According to LAK ΔSCF on r2SCAN geometries, an O atom (neighbours Zn at 1.97 Å (which has 5 O), Ga at 1.97 Å (4 O), In at 2.19 Å (3 O), In at 2.22 Å (6 O); 3.6 Å from the defect) at an O vacancy (charge 0; the missing O was bonded to 3 In; nearest metals In at 1.5 Å, In at 2.3 Å, In at 2.8 Å, In at 3.8 Å and In at 3.9 Å) in amorphous In-Ga-Zn-O (In:Ga:Zn = 4:1:1) (remark: not checked against measurements; a learned potential made the glass; includes a lasting rearrangement of the glass) has an O 1s chemical shift in binding energy, referenced to the average of all O sites in the defect-free film of -0.03 eV.

According to r2SCAN ΔSCF, an O atom (neighbours Ga at 1.99 Å (which has 5 O), In at 2.15 Å (5 O), In at 2.19 Å (4 O), In at 2.19 Å (3 O); 2.84 Å from the defect) at an O vacancy holding one H (charge -1; as H on metal; the missing O was bonded to 4 In; nearest metals In at 2.0 Å, In at 2.2 Å, In at 2.4 Å, In at 2.6 Å and Ga at 3.4 Å) in amorphous In-Ga oxide (In:Ga = 2:1) (remark: not checked against measurements; a learned potential made the glass; it may ionize in a larger cell; metals trap two of the electrons, and in HSE06 such forms are almost never as stable as charge +1; includes a lasting rearrangement of the glass; without the cell's charged background, about 0.2 eV higher per unit of positive charge) has an O 1s chemical shift in binding energy, referenced to the average of all O sites in the defect-free film of 0.13 eV.

At the HSE06 ΔSCF on r2SCAN geometries level, an O atom (neighbours Zn at 1.96 Å (which has 4 O), In at 2.06 Å (5 O), In at 2.10 Å (5 O); 2.63 Å from the defect) at an O vacancy (charge 0; the missing O was bonded to 2 Ga and 1 Zn; nearest metals Ga at 1.5 Å, Zn at 1.8 Å, In at 2.5 Å, Ga at 3.0 Å and Zn at 3.2 Å) in amorphous In-Ga-Zn oxide (In:Ga:Zn = 2:3:1) (remark: not checked against measurements; a learned potential made the glass) shows an O 1s chemical shift in binding energy, referenced to the average of all O sites in the defect-free film of -1.03 eV.

At the HSE06 ΔSCF level, an O atom (bonded to 3 Zr at 2.04 to 2.21 Å; 2.0 Å from the defect's centre; 1.0 Å into the amorphous ZrO2 from the interface) at an O vacancy (charge +1; spin moment 1 μB; 1.8 Å into the amorphous ZrO2 from the interface) in a stack of ZrO₂ on Al₂O₃ (both amorphous) (remark: atoms' shifts narrowly missed their lab check; one small model of the interface; the mean of any spin-split line) shows a change in the same atom's O 1s binding energy on introducing the defect of 0.53 eV.